Relaxed structures from a DFT study of an Al vacancy near the interface of Si3N4 on the polar faces of Al0.25Ga0.75N

They can include metastable forms and reference structures, such as a clean host or a free molecule. Learned potentials proposed many of the starting structures, and made any amorphous part.

A periodic cell (Al19Ga55H21N146Si50, net moment 1 μB), relaxed in r2SCAN:
291
Lattice="11.4786 0 0 -0.4415 11.4701 0 -0.3003 -0.2072 23.7841" pbc="T T T"
H 7.464 10.258 0.047
N 0.036 6.688 0.524
N 9.161 4.418 0.674
N 9.995 1.113 0.817
N 6.964 1.99 0.817
N 3.764 2.671 0.838
N 0.75 3.67 0.814
N 6.074 5.018 0.783
N 2.13 8.914 0.835
N 4.293 11.071 0.766
N 8.308 7.383 0.929
N 5.237 8.03 0.916
N 10.591 9.747 0.888
N 3.105 5.801 0.957
N 7.472 10.389 1.049
Ga 8.676 2.574 1.344
Ga 10.155 7.854 1.342
Ga 6.552 0.27 1.422
Ga 5.643 3.181 1.416
Ga 10.95 4.857 1.411
Ga 1.782 7.024 1.371
Ga 3.36 0.871 1.485
Ga 2.493 4.09 1.452
Ga 7.828 5.575 1.455
Al 4.753 6.258 1.47
Ga 3.914 9.321 1.501
Al 0.858 10.112 1.507
Al 9.21 10.871 1.545
Ga 6.966 8.609 1.57
N 8.768 2.512 3.311
N 10.949 4.838 3.329
N 10.106 7.842 3.304
N 6.521 0.189 3.376
N 3.471 0.934 3.395
N 0.39 1.696 3.434
N 5.641 3.308 3.37
N 2.565 4.056 3.407
N 7.817 5.541 3.376
N 4.818 6.319 3.386
N 1.728 7.114 3.373
N 3.896 9.309 3.423
N 0.87 10.09 3.353
N 9.201 10.89 3.382
N 6.935 8.595 3.473
Ga 0.792 3.46 3.939
Al 3.03 5.814 3.928
Ga 1.664 0.469 4.014
Ga 10.138 1.248 3.961
Ga 6.981 2.001 3.961
Ga 3.874 2.762 3.996
Ga 9.202 4.284 3.983
Al 6.079 5.046 3.985
Ga -0.036 6.585 4.004
Ga 8.331 7.331 3.993
Al 5.209 8.059 4.034
Al 2.146 8.841 4.019
Ga 10.549 9.626 4.002
Ga 7.421 10.411 4.036
Ga 4.342 11.128 4.049
N 10.078 1.217 5.94
N 6.974 1.945 5.925
N 3.887 2.736 5.937
N 0.774 3.546 5.939
N 9.247 4.295 5.927
N 6.103 5.032 5.869
N 2.996 5.835 5.856
N 8.335 7.352 5.926
N 5.186 8.119 5.908
N 2.165 8.839 5.912
N 10.548 9.636 5.93
N 1.712 0.43 5.97
N -0.032 6.551 5.955
N 7.407 10.439 5.969
N 4.367 11.119 5.995
Ga 8.755 2.489 6.532
Ga 5.659 3.25 6.545
Ga 2.555 4.041 6.529
Al 10.986 4.79 6.534
Ga 7.869 5.548 6.512
Ga 4.766 6.306 6.527
Al 1.72 7.08 6.503
Ga 6.971 8.625 6.529
Al 3.893 9.356 6.541
Al 6.54 0.204 6.561
Ga 3.46 0.955 6.599
Ga 0.38 1.736 6.556
Ga 10.114 7.856 6.557
Ga 0.841 10.128 6.6
Ga 9.208 10.912 6.566
N 10.992 4.785 8.432
N 7.824 5.548 8.444
N 1.728 7.086 8.39
N 3.924 9.322 8.427
N 6.532 0.207 8.458
N 0.42 1.692 8.544
N 8.752 2.497 8.475
N 5.628 3.278 8.502
N 2.614 3.997 8.495
N 4.827 6.308 8.485
N 10.107 7.899 8.493
N 6.945 8.613 8.467
N 9.213 10.902 8.516
N 3.43 0.995 8.555
N 0.851 10.177 8.56
Ga 9.199 4.307 9.035
Ga -0.036 6.592 9.038
Ga 8.316 7.349 9.029
Al 5.222 8.081 9.04
Ga 10.09 1.23 9.115
Ga 6.978 1.993 9.104
Al 3.899 2.752 9.119
Ga 0.842 3.507 9.137
Al 6.107 5.025 9.058
Ga 3.022 5.803 9.096
Ga 2.159 8.842 9.129
Ga 7.428 10.399 9.095
Ga 4.309 11.125 9.088
Al 1.719 0.45 9.185
Ga 10.559 9.683 9.208
N 6.132 4.996 10.949
N 8.348 7.376 10.934
N 5.215 8.082 10.923
N 3.906 2.76 11.016
N 9.196 4.312 10.956
N 2.97 5.835 11.042
N -0.011 6.637 10.959
N 4.263 11.041 11.024
N 1.693 0.452 11.114
N 10.071 1.291 11.06
N 7.039 1.975 11.071
N 0.822 3.491 11.141
N 2.189 8.793 11.088
N 7.433 10.405 11.053
N 10.563 9.75 11.221
Ga 10.97 4.861 11.528
Ga 6.469 0.161 11.593
Al 8.787 2.576 11.573
Ga 5.674 3.227 11.637
Ga 7.863 5.616 11.587
Ga 4.787 6.269 11.556
Ga 10.104 7.895 11.606
Ga 6.988 8.593 11.566
Al 3.933 9.26 11.617
Ga 3.483 0.965 11.725
Al 0.352 1.705 11.66
Al 1.676 7.061 11.681
Ga 2.607 4.054 11.787
Ga 9.134 11.022 11.759
Ga 0.953 10.108 11.863
H 0.215 1.524 13.239
H 3.762 1.137 13.303
N 6.099 0.002 13.423
N 8.935 2.95 13.375
N 5.021 6.112 13.449
N 10.796 5.197 13.455
N 8.077 5.772 13.502
N 10.001 7.814 13.498
N 6.99 8.286 13.452
N 1.403 7.141 13.553
N 4.075 8.684 13.558
N 5.588 3.147 13.726
N 2.964 4.285 13.657
N 9.024 -0.004 13.792
N 1.619 9.821 13.787
H 6.562 3.397 13.938
H -0.01 4.533 13.869
Si 9.148 4.564 13.932
Si 8.403 7.416 14.004
Si 5.503 7.617 14.041
H 4.272 9.62 13.951
Si -0.206 6.836 14.114
Si 4.569 4.661 14.205
H 0.463 2.67 14.276
Si 2.402 8.33 14.309
H 9.332 10.973 14.334
Si 5.61 1.346 14.436
Si 8.841 1.722 14.545
Si 6.964 11.184 14.48
N 0.572 3.39 15.005
N 7.268 1.387 15.137
Si 2.19 3.91 15.12
Si 0.942 10.606 15.067
N 1.569 0.81 15.322
N 10.709 10.647 15.451
N 9.202 4.311 15.601
N 10.114 1.837 15.723
N 3.395 2.756 15.704
N 8.471 7.86 15.708
N 4.672 0.475 15.765
N 5.698 7.658 15.752
N 6.599 10.183 15.788
N 4.729 4.856 15.934
N -0.377 6.789 15.864
Si -0.067 0.813 16.04
Si 10.626 3.458 16.013
N 2.82 8.042 16.003
Si 3.045 1.192 16.123
H 9.049 5.111 16.201
N 1.964 5.259 16.252
Si 7.043 8.592 16.287
Si 9.813 7.586 16.737
Si 4.384 7.939 16.746
N 1.303 10.032 16.715
Si 4.569 3.366 16.827
Si 5.275 10.875 16.77
H 6.442 2.071 16.913
Si 3.464 5.412 17.045
Si 0.509 5.757 17
Si -0.355 10.203 17.08
Si 2.515 9.172 17.434
N 4.25 9.587 17.376
N 11.075 4.223 17.451
N 5.727 2.391 17.574
H 6.799 6.08 17.715
N -0.119 0.332 17.754
N 2.601 1.374 17.766
N 10.319 8.93 17.754
N 9.395 6.449 17.94
N 6.851 0.138 18.019
N 3.532 4.026 18.046
N 4.072 6.716 17.952
N 7.084 8.774 17.999
H 2.048 0.638 18.176
H 8.725 2.184 18.32
N 0.605 6.755 18.437
Si 7.925 6.024 18.66
Si 7.375 10.374 18.707
N 9.593 2.226 18.848
Si 2.703 2.757 18.766
Si 10.035 3.914 18.868
Si 5.922 1.301 19.004
Si 10.358 0.719 19.098
N 8.337 4.456 19.201
Si 10.565 6.525 19.223
N 2.109 8.861 19.171
N 8.992 10.699 19.271
Si 10.12 9.322 19.453
Si 6.504 8.146 19.566
Si 4.27 6.297 19.676
N 4.993 -0.051 19.805
N 1.341 3.072 19.79
Si 1.604 7.283 19.785
N 10.913 4.98 19.91
N 3.834 2.305 19.958
N 5.413 4.919 20.038
N 2.567 5.884 20.122
N 7.503 6.895 20.117
N 4.897 7.946 20.121
N 6.404 2.495 20.245
N 9.902 7.805 20.152
N 6.652 9.775 20.156
N 2.156 0.334 20.33
Si 7.09 4.079 20.298
N -0.026 9.92 20.421
Si 1.721 10.079 20.407
Si 1.116 4.674 20.455
Si 3.783 0.748 20.637
Si 4.888 3.38 20.629
Si 4.789 9.753 20.643
N 11.009 1.016 20.744
Si 1.151 1.64 20.828
H -0.383 10.758 20.889
Si 8.708 7.424 21.326
N 0.7 7.378 21.402
H 0.15 8.236 21.365
N 3.139 9.889 21.517
Si 7.264 10.15 21.744
N 8.357 0.369 21.854
H 7.537 0.975 21.963
Si 9.825 1.34 21.976
N 7.313 4.356 22.04
N 0.753 4.816 22.151
N 9.535 6.059 22.214
N 8.239 8.823 22.172
N 5.541 10.179 22.248
N 4.056 0.944 22.323
N 10.043 3.064 22.301
N 4.477 3.642 22.284
N 1.632 2.258 22.378
H 5.417 6.147 22.421
Si -0.16 6.242 22.498
Si 8.927 4.428 22.677
Si 5.73 4.757 22.812
Si 4.053 10.835 22.794
Si 3.378 2.4 22.895
Si 0.356 3.34 22.941
N 10.472 0.874 23.592
H 1.889 8.678 23.597
H 7.949 7.317 23.701
H 4.973 7.872 23.679
H 10.187 9.556 23.651

A periodic cell (Al19Ga55H21N146Si50, charge -2, net moment 1 μB), relaxed in r2SCAN:
291
Lattice="11.4786 0 0 -0.4415 11.4701 0 -0.3003 -0.2072 23.7841" pbc="T T T"
N 10.481 1.244 0.182
Si 0.803 1.812 0.337
N 0.052 6.614 0.545
N 9.226 4.42 0.622
N 7.062 2.008 0.781
N 6.081 5.063 0.755
N 2.167 8.93 0.84
N 10.644 9.688 0.796
N 4.34 11.097 0.791
N 3.887 2.701 0.869
N 8.35 7.396 0.903
N 5.305 8.081 0.914
N 1.645 0.488 1.038
N 3.137 5.816 1.017
N 7.607 10.514 0.99
Ga 8.84 2.558 1.103
N 0.829 3.32 1.184
Al 9.425 11.068 1.244
Ga 11.066 4.763 1.258
Ga 1.799 7.051 1.335
Ga 10.195 7.844 1.309
Ga 6.609 0.307 1.389
Ga 5.745 3.217 1.367
Ga 7.881 5.585 1.383
Al 0.883 10.215 1.423
Ga 3.433 0.916 1.493
Ga 2.586 4.086 1.455
Al 4.803 6.305 1.464
Ga 7.072 8.703 1.48
Ga 3.95 9.342 1.498
N 8.869 2.538 3.186
N 9.329 10.988 3.185
N 6.598 0.227 3.348
N 5.729 3.343 3.341
N 11.022 4.885 3.255
N 7.879 5.57 3.329
N 10.156 7.885 3.28
N 0.937 10.102 3.322
N 3.568 0.965 3.413
N 2.678 4.097 3.434
N 4.896 6.37 3.381
N 1.785 7.143 3.364
N 7.017 8.662 3.408
N 3.957 9.342 3.425
N 0.468 1.781 3.563
Ga 1.774 0.45 3.941
Ga 10.152 1.283 3.907
Ga 7.079 2.043 3.877
Ga 0.881 3.597 3.907
Ga 9.281 4.315 3.886
Al 6.152 5.08 3.949
Al 3.106 5.867 3.896
Ga 0.012 6.625 3.949
Ga 8.385 7.368 3.93
Ga 10.611 9.681 3.907
Ga 7.545 10.471 3.922
Ga 3.971 2.787 3.985
Al 5.293 8.114 3.994
Al 2.197 8.868 3.989
Ga 4.428 11.157 4.029
N 6.159 5.063 5.843
N 3.055 5.878 5.843
N 1.762 0.467 5.921
N 10.142 1.25 5.886
N 7.045 1.978 5.872
N 3.954 2.767 5.934
N 0.835 3.591 5.92
N 9.303 4.322 5.866
N 0.015 6.584 5.923
N 8.383 7.382 5.883
N 5.253 8.157 5.88
N 2.217 8.873 5.895
N 10.59 9.677 5.867
N 7.486 10.479 5.891
N 4.433 11.146 5.983
Al 6.611 0.235 6.508
Ga 0.441 1.775 6.516
Ga 8.812 2.527 6.486
Ga 5.728 3.277 6.513
Ga 2.622 4.08 6.501
Al 11.031 4.827 6.497
Ga 7.928 5.577 6.466
Ga 4.828 6.343 6.496
Al 1.766 7.113 6.474
Ga 10.16 7.893 6.504
Ga 7.035 8.669 6.482
Al 3.947 9.383 6.512
Ga 0.882 10.158 6.548
Ga 9.266 10.941 6.526
Ga 3.517 0.983 6.562
N 6.58 0.23 8.419
N 8.794 2.519 8.438
N 11.024 4.809 8.403
N 7.864 5.57 8.413
N 1.761 7.109 8.372
N 6.984 8.643 8.434
N 3.961 9.342 8.405
N 3.466 1.015 8.526
N 0.456 1.717 8.51
N 5.673 3.298 8.479
N 2.654 4.023 8.475
N 4.868 6.33 8.465
N 10.141 7.927 8.456
N 0.882 10.2 8.522
N 9.25 10.927 8.485
Ga 9.235 4.327 9.012
Al 6.145 5.046 9.036
Ga -0.007 6.617 9.014
Ga 8.351 7.374 9
Al 5.26 8.103 9.018
Ga 10.127 1.252 9.089
Ga 7.018 2.012 9.081
Al 3.938 2.774 9.094
Ga 0.878 3.533 9.109
Ga 3.058 5.828 9.079
Ga 2.19 8.867 9.106
Ga 7.465 10.423 9.076
Ga 4.351 11.146 9.056
Al 1.752 0.468 9.151
Ga 10.593 9.704 9.185
N 9.216 4.319 10.937
N 6.153 5.009 10.934
N 0.001 6.649 10.939
N 8.366 7.389 10.912
N 5.232 8.092 10.907
N 10.089 1.302 11.039
N 3.928 2.776 10.996
N 2.986 5.85 11.03
N 7.447 10.418 11.04
N 4.286 11.054 10.996
N 1.707 0.459 11.075
N 7.058 1.987 11.055
N 0.84 3.503 11.115
N 2.201 8.81 11.074
N 10.577 9.76 11.208
Ga 10.988 4.871 11.521
Ga 6.481 0.176 11.597
Al 0.374 1.713 11.635
Al 8.806 2.585 11.565
Ga 5.691 3.238 11.636
Ga 7.885 5.627 11.574
Ga 4.805 6.275 11.554
Ga 10.117 7.905 11.607
Ga 7.002 8.6 11.561
Al 3.948 9.272 11.604
Ga 3.493 0.975 11.7
Al 1.685 7.075 11.673
Ga 2.62 4.064 11.781
Ga 9.146 11.034 11.755
Ga 0.965 10.124 11.867
H 0.249 1.507 13.209
H 3.691 1.121 13.275
N 6.08 0.016 13.424
N 8.94 2.943 13.369
N 10.797 5.192 13.445
N 6.979 8.273 13.443
N 8.08 5.766 13.489
N 5.008 6.103 13.453
N 1.389 7.147 13.54
N 9.993 7.809 13.497
N 4.059 8.689 13.546
N 5.567 3.146 13.732
N 2.939 4.279 13.658
N 9.009 -0.009 13.791
N 1.577 9.825 13.804
H -0.02 4.522 13.876
Si 9.151 4.559 13.93
H 6.536 3.399 13.961
Si 8.394 7.41 14.013
Si 5.485 7.615 14.043
H 4.258 9.619 13.952
Si -0.215 6.828 14.127
Si 4.537 4.658 14.225
H 0.435 2.64 14.293
Si 2.38 8.334 14.316
H 9.31 10.97 14.348
Si 5.596 1.346 14.471
Si 6.944 11.186 14.491
Si 8.83 1.72 14.552
N 0.535 3.383 14.996
N 7.257 1.389 15.139
Si 2.154 3.898 15.125
Si 0.887 10.582 15.105
N 1.511 0.785 15.362
N 10.657 10.624 15.506
N 9.195 4.301 15.594
N 10.096 1.817 15.727
N 3.345 2.73 15.702
N 5.671 7.658 15.748
N 8.447 7.841 15.717
N 4.637 0.466 15.776
N 6.572 10.182 15.792
N -0.404 6.759 15.871
Si 10.602 3.432 16.035
N 4.669 4.832 15.955
N 2.788 8.028 15.993
Si -0.117 0.783 16.113
Si 2.991 1.175 16.154
H 9.021 5.08 16.216
N 1.919 5.245 16.246
Si 7.018 8.589 16.299
Si 4.346 7.915 16.747
N 1.259 9.991 16.739
Si 9.786 7.549 16.764
Si 5.241 10.864 16.803
Si 4.497 3.341 16.853
H 6.439 2.118 17.001
Si 0.471 5.718 17.034
Si 3.4 5.386 17.08
Si -0.395 10.176 17.138
N 4.209 9.563 17.372
N 11.056 4.16 17.483
Si 2.477 9.141 17.474
N 5.66 2.388 17.603
H 6.808 6.018 17.653
N -0.163 0.303 17.826
N 2.516 1.356 17.79
N 10.267 8.897 17.777
N 9.388 6.388 17.946
N 4.033 6.695 17.95
N 7.042 8.773 17.999
N 6.756 0.126 18.062
N 3.428 3.981 18.061
H 1.96 0.616 18.192
N 0.581 6.717 18.453
Si 7.901 5.961 18.64
Si 7.31 10.373 18.746
Si 2.653 2.7 18.847
N 9.585 2.175 18.876
Si 9.998 3.851 18.921
Si 5.77 1.305 19.063
Si 10.338 0.677 19.231
H 8.614 2.154 19.173
N 8.301 4.413 19.229
N 2.063 8.834 19.197
Si 10.558 6.459 19.261
N 8.937 10.668 19.312
Si 10.053 9.273 19.482
Si 6.464 8.11 19.554
Si 4.218 6.265 19.702
N 4.92 -0.157 19.84
Si 1.576 7.226 19.835
N 3.945 2.175 19.855
N 10.904 4.91 19.94
N 1.408 2.977 20.029
N 5.348 4.88 20.023
N 7.454 6.844 20.065
N 4.859 7.909 20.116
N 2.573 5.879 20.168
N 9.846 7.747 20.153
N 6.602 9.721 20.173
N 6.393 2.476 20.293
N 2.085 0.309 20.407
Si 7.053 4.076 20.355
N -0.094 9.89 20.426
Si 1.654 10.045 20.445
Si 4.86 3.339 20.638
Si 3.729 0.669 20.672
Si 1.025 4.553 20.689
Si 4.721 9.671 20.67
N 10.918 0.935 20.946
H -0.46 10.72 20.916
Si 1.054 1.569 21.067
Si 8.658 7.311 21.319
N 0.638 7.346 21.4
H 0.067 8.184 21.357
N 3.068 9.839 21.564
Si 7.191 9.997 21.782
N 8.28 0.155 22
N 9.275 2.91 22.005
H 7.46 0.768 22.051
N 7.125 4.559 22.051
Si 9.624 1.314 22.18
N 9.491 5.992 22.196
N 8.14 8.663 22.189
N 4.091 0.921 22.333
N 4.356 3.616 22.26
N 0.745 4.752 22.302
N 5.469 10.043 22.28
Si -0.173 6.115 22.495
H 5.038 6.175 22.459
Si 8.79 4.371 22.598
N 1.564 1.968 22.669
Si 5.564 4.832 22.779
Si 4.027 10.793 22.814
Si 3.345 2.34 22.948
H 1.942 8.708 23.6
H 10.328 9.448 23.556
H 8.013 7.357 23.672
H 5.012 7.933 23.676
H 7.217 10.324 23.77

A periodic cell (Al19Ga55H21N146Si50, charge +3), relaxed in HSE06:
291
Lattice="11.4786 0 0 -0.4415 11.4701 0 -0.3003 -0.2072 23.7841" pbc="T T T"
H 7.479 10.295 0.029
N 0.027 6.674 0.523
N 9.143 4.468 0.663
N 6.929 2.011 0.783
N 3.763 2.721 0.819
N 0.716 3.63 0.804
N 6.056 5.049 0.759
N 2.097 8.956 0.814
N 10.516 9.675 0.825
N 4.228 11.127 0.773
N 8.272 7.427 0.902
N 5.213 8.082 0.903
N 3.089 5.836 0.95
N 7.492 10.47 1.025
N 1.364 0.524 1.319
Ga 10.124 7.801 1.329
Ga 6.514 0.294 1.424
Ga 8.465 2.803 1.388
Ga 5.593 3.235 1.391
Ga 2.482 4.128 1.399
Ga 10.956 4.88 1.374
Ga 7.784 5.649 1.429
Ga 1.771 7.058 1.361
Ga 3.355 0.982 1.532
Al 4.738 6.295 1.454
Ga 3.876 9.358 1.499
Al 0.757 10.069 1.454
Ga 6.937 8.651 1.554
Al 9.222 10.713 1.605
N 0.338 0.908 1.959
N 0.403 1.526 3.163
N 8.785 2.515 3.262
N 5.649 3.311 3.347
N 10.952 4.821 3.299
N 7.819 5.542 3.348
N 10.098 7.826 3.289
N 0.875 10.042 3.333
N 6.532 0.194 3.365
N 3.509 0.937 3.427
N 2.578 4.039 3.364
N 4.821 6.323 3.367
N 1.723 7.098 3.357
N 3.893 9.314 3.418
N 9.205 10.874 3.395
N 6.933 8.605 3.452
Ga 0.834 3.58 3.932
Al 3.041 5.819 3.913
Ga 10.055 1.215 3.973
Ga 6.955 1.996 3.975
Ga 3.897 2.767 4.021
Ga 9.201 4.31 3.985
Al 6.079 5.052 3.981
Ga -0.034 6.59 4.004
Ga 8.318 7.335 3.997
Al 5.204 8.059 4.03
Al 2.157 8.808 4.021
Ga 10.573 9.583 4.03
Ga 1.803 0.33 4.072
Ga 7.397 10.399 4.055
Ga 4.37 11.113 4.069
N 2.991 5.818 5.834
N 10.102 1.216 5.886
N 6.982 1.94 5.913
N 3.891 2.733 5.939
N 0.765 3.497 5.864
N 9.243 4.285 5.905
N 6.103 5.026 5.855
N -0.034 6.533 5.938
N 8.332 7.347 5.917
N 5.188 8.112 5.897
N 2.164 8.831 5.907
N 10.55 9.622 5.934
N 1.7 0.427 5.954
N 7.41 10.436 5.967
N 4.369 11.112 5.999
Ga 8.755 2.487 6.538
Ga 2.565 4.034 6.535
Al 10.981 4.775 6.527
Ga 7.862 5.546 6.52
Ga 4.765 6.3 6.531
Al 1.722 7.066 6.509
Ga 6.966 8.615 6.546
Al 6.541 0.197 6.581
Ga 3.474 0.954 6.619
Ga 0.381 1.72 6.595
Ga 5.665 3.253 6.561
Ga 10.108 7.835 6.574
Al 3.896 9.342 6.553
Ga 0.84 10.099 6.625
Ga 9.21 10.894 6.576
N 10.997 4.764 8.41
N 7.826 5.536 8.439
N 1.725 7.073 8.386
N 3.922 9.31 8.427
N 6.532 0.201 8.461
N 0.416 1.681 8.535
N 8.756 2.482 8.46
N 5.628 3.268 8.499
N 2.603 3.986 8.479
N 4.823 6.296 8.476
N 10.106 7.885 8.494
N 6.945 8.604 8.468
N 9.214 10.897 8.506
N 3.424 0.984 8.551
N 0.85 10.168 8.56
Ga 9.201 4.294 9.04
Ga -0.036 6.577 9.046
Ga 8.313 7.338 9.046
Ga 10.085 1.217 9.133
Ga 6.977 1.985 9.117
Al 3.895 2.746 9.129
Al 6.105 5.018 9.069
Ga 3.02 5.794 9.105
Al 5.221 8.069 9.052
Ga 2.162 8.826 9.141
Ga 7.426 10.389 9.109
Ga 4.308 11.11 9.099
Al 1.718 0.437 9.204
Ga 0.842 3.498 9.156
Ga 10.556 9.671 9.224
N 8.345 7.365 10.943
N 5.213 8.069 10.929
N 3.899 2.753 11.018
N 9.196 4.3 10.953
N 6.129 4.985 10.951
N 2.966 5.821 11.042
N -0.016 6.619 10.961
N 4.258 11.029 11.024
N 1.684 0.441 11.118
N 10.066 1.281 11.062
N 7.034 1.967 11.071
N 0.818 3.48 11.136
N 2.182 8.78 11.09
N 7.43 10.394 11.056
N 10.556 9.737 11.224
Ga 10.965 4.846 11.541
Ga 6.464 0.15 11.6
Al 8.782 2.568 11.58
Ga 5.668 3.218 11.646
Ga 7.859 5.603 11.594
Ga 4.783 6.256 11.565
Ga 10.102 7.88 11.621
Ga 6.984 8.58 11.58
Al 3.929 9.245 11.625
Ga 3.478 0.954 11.728
Al 0.346 1.698 11.669
Al 1.672 7.047 11.69
Ga 2.601 4.044 11.798
Ga 9.126 11.012 11.77
Ga 0.947 10.094 11.87
H 0.203 1.532 13.25
H 3.741 1.129 13.309
N 6.086 -0.001 13.426
N 8.927 2.944 13.379
N 10.798 5.173 13.466
N 8.077 5.758 13.503
N 5.013 6.091 13.454
N 10 7.79 13.512
N 6.986 8.268 13.465
N 1.396 7.129 13.563
N 4.069 8.664 13.565
N 5.566 3.135 13.735
N 2.933 4.279 13.674
N 9.011 -0.005 13.792
N 1.616 9.808 13.79
H -0.018 4.512 13.888
Si 9.145 4.553 13.937
H 6.535 3.393 13.952
Si 8.399 7.395 14.012
Si 5.496 7.596 14.046
H 4.269 9.599 13.953
Si -0.21 6.811 14.123
Si 4.543 4.648 14.215
H 0.436 2.68 14.315
Si 2.397 8.32 14.312
H 9.315 10.976 14.336
Si 5.604 1.344 14.438
Si 8.821 1.717 14.544
Si 6.951 11.181 14.481
N 7.253 1.379 15.139
N 0.553 3.373 15.064
Si 2.176 3.902 15.146
Si 0.953 10.604 15.066
N 1.577 0.81 15.312
N 10.715 10.658 15.438
N 9.192 4.312 15.607
N 10.082 1.826 15.737
N 3.388 2.762 15.72
N 8.468 7.843 15.72
N 4.669 0.482 15.768
N 5.693 7.65 15.759
N 6.598 10.18 15.794
N 4.704 4.863 15.943
N -0.391 6.747 15.88
Si -0.06 0.832 15.991
Si 10.586 3.44 16.039
N 2.81 8.041 16.015
Si 3.048 1.193 16.125
H 9.018 5.105 16.205
N 1.939 5.231 16.299
Si 7.037 8.586 16.279
Si 9.815 7.577 16.739
Si 4.381 7.944 16.748
N 1.297 10.052 16.728
Si 4.564 3.371 16.832
Si 5.274 10.879 16.763
H 6.435 2.063 16.905
Si 0.483 5.731 17.027
Si 3.453 5.415 17.06
Si -0.366 10.218 17.061
Si 2.515 9.176 17.425
N 4.246 9.593 17.373
N 11.012 4.136 17.525
N 5.724 2.387 17.567
N -0.146 0.375 17.721
H 6.807 6.077 17.728
N 10.325 8.937 17.749
N 2.594 1.38 17.765
N 6.857 0.146 18.019
N 9.415 6.447 17.961
N 4.065 6.724 17.963
N 7.09 8.774 18.001
N 3.55 4.035 18.071
H 2.086 0.627 18.196
N 0.607 6.741 18.451
Si 7.941 6.041 18.665
Si 7.377 10.375 18.688
Si 2.714 2.758 18.762
Si 5.913 1.313 18.991
H 8.565 2.172 18.983
Si 10.029 3.946 18.965
Si 10.433 0.635 19.113
N 8.345 4.463 19.227
Si 10.578 6.537 19.242
N 2.121 8.856 19.173
N 9.007 10.682 19.296
N 9.502 2.167 19.387
Si 10.146 9.312 19.447
Si 6.512 8.156 19.563
Si 4.271 6.323 19.674
N 5.023 -0.048 19.812
N 1.372 3.085 19.816
Si 1.612 7.285 19.782
N 3.853 2.294 19.947
N 10.934 5.005 19.961
N 5.414 4.944 20.06
N 2.575 5.892 20.14
N 7.51 6.903 20.127
N 4.911 7.967 20.13
N 6.415 2.529 20.227
N 9.912 7.813 20.166
N 6.669 9.791 20.154
N 2.191 0.328 20.323
Si 7.056 4.135 20.296
N 0.002 9.915 20.41
Si 1.749 10.076 20.398
Si 1.159 4.69 20.469
Si 3.81 0.744 20.635
Si 4.888 3.386 20.612
Si 4.817 9.776 20.647
N 11.099 0.972 20.743
Si 1.203 1.633 20.828
H -0.367 10.709 20.938
Si 9.641 1.653 21.341
Si 8.707 7.451 21.322
N 0.702 7.375 21.404
H 0.152 8.232 21.354
N 3.173 9.91 21.521
Si 7.3 10.192 21.715
N 8.445 0.454 21.864
N 7.3 4.385 22.04
N 0.761 4.81 22.169
N 9.53 6.077 22.222
N 8.253 8.857 22.177
N 4.067 0.967 22.322
H 7.669 0.985 22.273
N 10.023 3.052 22.294
N 4.468 3.662 22.267
N 5.58 10.235 22.263
N 1.636 2.249 22.39
H 5.391 6.186 22.411
Si -0.161 6.238 22.476
Si 8.909 4.464 22.657
Si 5.706 4.792 22.778
Si 4.064 10.865 22.787
Si 3.383 2.42 22.869
Si 0.351 3.326 22.916
H 1.872 8.706 23.579
H 10.046 9.458 23.594
H 7.925 7.38 23.676
H 4.945 7.913 23.667
